DFT results

hexagonal AsC2SeZr4 (P-6m2) / HSE / density of states within about 0.4 eV of the Fermi energy: 0.311 states/eV per atom
monoclinic PSiTe2Y4 (P2/m), neutral C_{i}, cell size N_atoms = 32 / LDA / density of states within about 0.4 eV of the Fermi energy: 0.307 states/eV per atom